Crystal & Symmetry & Functional & Result \\
\hline
Er1 O4 Sb1 & P2₁/c, no. 14 & DFT (r2SCAN) & crystal density 7.99 g/cm³; E_hull (compound itself excluded from the hull) -88 meV per atom \\
C1 O1 V2 & R-3m, no. 166 & DFT (r2SCAN) & crystal density 5.82 g/cm³; E_hull (compound itself excluded from the hull) 151 meV per atom; cohesive energy of the solid 6.28 eV per atom; DOS at EF 0.50 per eV per atom \\
Na-Li-Pt-Zn compound NaLiPtZn & F-43m, no. 216 & DFT (r2SCAN) & crystal density 7.79 g/cm³; cohesive energy of the solid 2.81 eV per atom; DOS at EF 0.28 per eV per atom \\
K4V2O7 & C2/m & DFT (r2SCAN) & crystal density 2.51 g/cm³; E_hull (compound itself excluded from the hull) 89 meV per atom; cohesive energy of the solid 4.89 eV per atom \\